DFT results

interface between crystalline AlMo and ZrO2 by r2SCAN (remark: a learned potential made the glass; this method failed its lab check) => eWF 3.748 eV
junction between In0.375Al0.625As and GaP0.4375Sb0.5625, (001) orientation, at the in-plane lattice constant of In0.375Al0.625As by HSE06 + spin-orbit coupling => CBO (GaP0.4375Sb0.5625 − In0.375Al0.625As) 0.087 eV, VBO (In0.375Al0.625As − GaP0.4375Sb0.5625) -0.686 eV, calculated band gap Eg of In0.375Al0.625As 1.727 eV, calculated band gap Eg of GaP0.4375Sb0.5625 1.127 eV
orthorhombic ZrGe(001)/orthorhombic MoO3(100) junction by r2SCAN+rVV10 => minimum atom–atom distance between film and substrate 1.93 Å, interface dipole Δ -2.79 eV
tetragonal MoO2(101)/rhombohedral CaPdF6(01-12) junction by r2SCAN+rVV10 => minimum atom–atom distance between film and substrate 1.85 Å, interface dipole Δ -3.57 eV
interface between crystalline Mo3WN4 and Al2O3, with 2 O/nm² at the interface by r2SCAN (remark: a learned potential made the glass) => vacuum work function of the separated metal slab 4.823 eV, unrelaxed work of separation 2.768 J/m^2
cubic ZnGa2O4(110) contacted by hexagonal AlB2(10-11) by r2SCAN+rVV10 with HSE06 band edges (remark: this method failed a lab check: a barrier's change between two metals on one substrate) => n-SBH 0.75 eV, p-SBH 3.67 eV
Pt2Ga3 on β-Ga2O3(001) by r2SCAN => interfacial energy σ 1.15 J/m^2
InSe(0001) [P-6m2] contacted by rhombohedral SrSn2As2(0001) by r2SCAN+rVV10 with HSE06 band edges (remark: this method failed a lab check: a barrier's change between two metals on one substrate) => n-SBH -0.42 eV, p-SBH 1.52 eV
rhombohedral IrF3(10-14)/cubic BaSnO3(110) heterojunction by r2SCAN+rVV10 with HSE06 band edges => VBO (IrF3 − BaSnO3) 1.79 eV, CBO (IrF3 − BaSnO3) 2.44 eV
junction between In0.875Ga0.125As and In0.8125Ga0.1875As0.75Sb0.25, (001) orientation, at the in-plane lattice constant of GaSb by HSE06 + spin-orbit coupling => CBO (In0.8125Ga0.1875As0.75Sb0.25 − In0.875Ga0.125As) 0.088 eV, VBO (In0.875Ga0.125As − In0.8125Ga0.1875As0.75Sb0.25) -0.154 eV, calculated band gap Eg of In0.875Ga0.125As 0.218 eV, calculated band gap Eg of In0.8125Ga0.1875As0.75Sb0.25 0.153 eV
Y5Ge3/4H-SiC(0001) Schottky contact by r2SCAN with HSE06 band edges (remark: this method failed its lab check) => n-SBH 1.13 eV, p-SBH 2.00 eV
P63mc InN(10-10) on Fd-3m Ge(111) by r2SCAN+rVV10 with HSE06 band edges (remark: this method missed its lab check) => CBO (InN − Ge) -1.18 eV
cubic KBr(100)/cubic SrSe(100) heterojunction by r2SCAN+rVV10 with HSE06 band edges => VBO (KBr − SrSe) -1.96 eV, CBO (KBr − SrSe) 0.62 eV
In on AlSb(001) by r2SCAN with HSE06 band edges (remark: this method failed a lab check: a barrier's change between two contacts on one III–V crystal; this method failed a lab check: a barrier's change between two nitrides or other such compounds on Si or Ge) => n-SBH 1.14 eV, p-SBH 0.43 eV
film of Ta0.6Dy0.4O2.1 on GaN by r2SCAN with hybrid band edges (remark: a learned potential made the glass; 4f levels left out) => hole tunneling barrier 1.194 eV
Ti3Ir on InAlAs2(110) by r2SCAN with HSE06 band edges (remark: this method failed its lab check) => n-SBH 0.35 eV, p-SBH 1.01 eV
hexagonal MoS2(0001)/SiO2(101) [P4_12_12] heterojunction by r2SCAN+rVV10 with HSE06 band edges => VBO (MoS2 − SiO2) 3.66 eV, CBO (MoS2 − SiO2) -2.45 eV
hexagonal MgTe(11-20) contacted by tetragonal TiH2(101) by r2SCAN+rVV10 with HSE06 band edges (remark: this method failed a lab check: a barrier's change between two metals on one substrate) => n-SBH 1.17 eV, p-SBH 1.94 eV
cubic Na2Te(110)/TiO2(101) [I4_1/amd] heterojunction by r2SCAN+rVV10 with HSE06 band edges => VBO (Na2Te − TiO2) 2.72 eV, CBO (Na2Te − TiO2) 1.85 eV
cubic Li3Sb(100)/cubic MgO(100) heterojunction by r2SCAN+rVV10 with HSE06 band edges => VBO (Li3Sb − MgO) 4.34 eV, CBO (Li3Sb − MgO) -1.32 eV
TiO2(101) [P4_2/mnm] contacted by cubic NbRh3(111) by r2SCAN+rVV10 with HSE06 band edges (remark: this method failed a lab check: a barrier's change between two metals on one substrate) => n-SBH 0.71 eV, p-SBH 2.67 eV
Fm-3m CdO(100) on C2/c PrNbO4(110) by r2SCAN+rVV10 => interfacial work of separation 0.93 J/m^2, minimum atom–atom distance between film and substrate 2.29 Å, interface dipole Δ 0.60 eV
film of Ti0.9Al0.1O1.95 on 4H-SiC by dielectric-dependent PBE0 (remark: a learned potential made the glass) => calculated insulator band gap 4.752 eV
cubic CaF2(110)/cubic Ca2Ta2O7(110) junction by r2SCAN+rVV10 => interfacial work of separation 1.03 J/m^2, minimum atom–atom distance between film and substrate 2.10 Å, interface dipole Δ -0.97 eV
orthorhombic ZnSiN2(010)/cubic ZrO2(110) junction by r2SCAN+rVV10 => interfacial work of separation 2.05 J/m^2, minimum atom–atom distance between film and substrate 1.62 Å, interface dipole Δ 2.38 eV
tetragonal HgCdTe2(100) [zincblende (110)]/cubic InSb(110) heterojunction, coincidence cell 2 by HSE06 (remark: not checked against measurements) => VBO (HgCdTe2 − InSb) -0.50 eV, CBO (HgCdTe2 − InSb) -0.13 eV
amorphous Zn0.8Ti0.2O1.2 on GaN by r2SCAN with hybrid band edges (remark: a learned potential made the glass) => hole tunneling barrier 0.605 eV
La(001) on top of Y-terminated YB2(11−21) by r2SCAN+rVV10 => interfacial work of separation 1.83 J/m^2, metal–substrate work of adhesion Wa (not exceeding 2σ_metal) 1.68 J/m^2, angle of contact 0 degrees, equilibrium interfacial distance d0 2.09 Å
Ca5Sb3/4H-SiC(0001) Schottky contact by r2SCAN => interfacial energy σ 1.88 J/m^2
CuZn(110) on top of S-terminated Ti2SC(0001) by r2SCAN+rVV10 => interfacial work of separation 1.66 J/m^2, metal–substrate work of adhesion Wa (not exceeding 2σ_metal) 1.66 J/m^2, angle of contact 89 degrees, equilibrium interfacial distance d0 2.14 Å
Ni2Si/InAlAs2(110) Schottky contact by r2SCAN with HSE06 band edges (remark: this method failed a lab check: a barrier's change between two contacts on one III–V crystal; this method failed a lab check: a barrier's change between two nitrides or other such compounds on Si or Ge) => n-SBH 0.40 eV, p-SBH 0.96 eV
orthorhombic Sb2S3(100)/orthorhombic SrH2(100) junction by r2SCAN+rVV10 => interfacial work of separation 0.39 J/m^2, minimum atom–atom distance between film and substrate 2.15 Å, interface dipole Δ 0.57 eV